We ran HSE06 ΔSCF on r2SCAN+rVV10 geometries on an Al atom (in CH4AlO; bonded to O and C, and to 2 O of the surface) of the adsorbed product of the step O-AlMe2* + H2O → O-AlMe(OH)* + CH4 (earlier: AlMe3 monomer binds at O-H and loses Me as CH4) on surface-hydroxylated (0001) α-Al2O3 (areal density of bridging OH = 15.3 nm⁻²) (coverage 0.73 per nm²) (remark: not checked against measurements; the product may have lower forms) and found that its core-level shift (CLS) of Al 2p3/2 relative to aluminum coordinated to 3 C in the free AlMe3 molecule is -2.04 eV.